Simulation summary

| formula | space group | method | remark | E_FM − E_AFM for the lowest antiparallel configuration (RPA) [meV per magnetic atom] |
|---|---|---|---|---|
| Pb2Mo2O(P2O7)2 | P-1, triclinic | derived from the RPA on the spins' coupling (on r2SCAN+U's orbitals) | - | 139 |
| Cu3Mo2O9 | P-1, triclinic | derived from the RPA on the spins' coupling (on r2SCAN+U's orbitals) | - | 7 |
| Mg3V7Si5O20 | C2/m, monoclinic | derived from the RPA on the spins' coupling (on r2SCAN+U's orbitals) | - | 284 |
| FePdTeO6 | P312, trigonal | derived from the RPA on the spins' coupling (on r2SCAN+U's orbitals) | too small to rank the orders | 3 |
| MnTcO3 | R3c, rhombohedral | derived from the RPA on the spins' coupling (on r2SCAN+U's orbitals) | - | 148 |
| VPS3 | R-3, rhombohedral | derived from the RPA on the spins' coupling (on r2SCAN+U's orbitals) | - | 181 |
| LiYVO4 | Pnma, orthorhombic | derived from the RPA on the spins' coupling (on r2SCAN+U's orbitals) | too small to rank the orders | 1 |
| GaMoO3 | R-3, rhombohedral | derived from the RPA on the spins' coupling (on r2SCAN+U's orbitals) | - | 503 |
| brownmillerite-type Sr2Fe2O5 | Ima2, orthorhombic | derived from the RPA on the spins' coupling (on r2SCAN+U's orbitals) | - | 215 |
| V3Si4O10F2 | C2/m, monoclinic | derived from the RPA on the spins' coupling (on r2SCAN+U's orbitals) | - | 137 |
| Li5Co5Fe2Al2O14 | P2/m, monoclinic | derived from the RPA on the spins' coupling (on r2SCAN+U's orbitals) | - | 62 |
| AlCr7O12 | P3 | derived from the RPA on the spins' coupling (on r2SCAN+U's orbitals) | - | 102 |
| BeMnO3 | R-3 | derived from the RPA on the spins' coupling (on r2SCAN+U's orbitals) | - | 27 |
| NiFe3O5F | C2 | derived from the RPA on the spins' coupling (on r2SCAN+U's orbitals) | - | 196 |
| Cs2NiFeO4 | P2221 | derived from the RPA on the spins' coupling (on r2SCAN+U's orbitals) | - | 346 |
| Ni2O(OH)2 | R-3m, rhombohedral | derived from the RPA on the spins' coupling (on r2SCAN+U's orbitals) | - | 53 |
| CaCr3O4 | Pm-3n, cubic | derived from the RPA on the spins' coupling (on r2SCAN+U's orbitals) | - | 354 |
| CsNiO2 | Fd-3m, cubic | derived from the RPA on the spins' coupling (on r2SCAN+U's orbitals) | - | 457 |